Computed values

Q: What does r2SCAN give for InPd3P (No. 1)?
A: The optical dielectric constant (real part, 633 nm) is -2.7 and the imaginary part of the dielectric function at 633 nm is 17.

Q: What does r2SCAN give for Pd4Hf3Sb4 (No. 121)?
A: The electron effective mass m* is 0.39 m₀.

Q: What does r2SCAN give for ordered FeGe0.5Si0.5 (No. 123)?
A: The magnetic moment is 0.00 μ_B/atom.
Measurements on FeGe0.5Si0.5 (alloy, cubic FeSi type, P213) find a saturation moment per atom of 0.1 μB (polycrystal, 5 K, spontaneous moment, SQUID magnetometry).

Task: estimate the r2SCAN result for Al3RuMg2 (No. 194).
Answer: ΔH_f -0.32 eV atom⁻¹

Q: What does r2SCAN give for NbTa3Ti (No. 12)?
A: The V/N is 17.8 Å^3/atom.

Task: estimate the r²SCAN+rVV10 result for AlInZnTe3Se (No. 1).
Answer: electron m* at 17° relative to [1−1−1] 0.35 m₀, electron m* at 8° relative to [101] 0.40 m₀ and electron m* at 5° relative to [11−1] 0.72 m₀

Q: What does r²SCAN+rVV10 give for PbTlI2Cl (No. 63)?
A: The mean net atomic charge of Tl from Bader analysis is 0.67 e, the mean net atomic charge of Pb from Bader analysis is 1.12 e, the mean net atomic charge of I from Bader analysis is -0.54 e and the mean net atomic charge of Cl from Bader analysis is -0.71 e.

Q: What does r2SCAN give for Rh2Sc3Ge3 (No. 63)?
A: The Rh-site V_zz is 5.34 ×10²¹ V/m² and the asymmetry parameter η of the Rh EFG tensor is 0.72.